Simulation summary

| Crystal | Space group | Theory | Share of the lattice thermal conductivity that is tunnelling between modes in r2SCAN with dispersion forces at 300 K [%] | Ratio of the best direction's lattice thermal conductivity to the worst's at 300 K by the Boltzmann equation in r2SCAN | Lattice thermal conductivity in its worst direction at 300 K by the Boltzmann equation in r2SCAN [W/(m K)] | Mean width of the phonons, as a share of their frequency, in r2SCAN with dispersion forces at 300 K [%] | Mean lattice thermal conductivity at 300 K by the Boltzmann equation in r2SCAN [W/(m K)] |
|---|---|---|---|---|---|---|---|
| Cs₃LaBi₂O₆ | P-3m1, no. 164 | Boltzmann equation in r2SCAN+rVV10 | 8.00 | 2.02 | 1.17 | 3.0 | 1.96 |
| ordered Sn₀.₇₅Ge₀.₂₅Te | R3m, no. 160 | Boltzmann equation in r2SCAN+rVV10 | 7.50 | 1.05 | 1.96 | 3.1 | 2.02 |
| Cu₂In₂Te₃S | C2, no. 5 | Boltzmann equation in r2SCAN+rVV10 | 1.27 | 1.08 | 5.40 | 1.6 | 5.61 |
| Ag2InGaTe2Se2 | C2 | Boltzmann equation in r2SCAN+rVV10 | 19.36 | 1.40 | 0.48 | 6.5 | 0.57 |